Simulation summary

C5N4 (R3c, No. 161)
functional: HSE06+D3
volume: 15.0 Å^3/atom

Sr3In2O5Se (P4/mmm)
functional: SevenNet-0 (machine-learned potential)
incompressibility: 71 GPa